Simulation summary

* α-alumina (R-3c), Zn(Al)–V(O) center, charge 0, spin 1/2, about C1 symmetry, nucleus: O with 4 Al at 1.88 to 1.96 Å, 3.04 Å from the atom with the most spin: HSE p contribution to the site's PAW-sphere spin magnetisation 0.022 electrons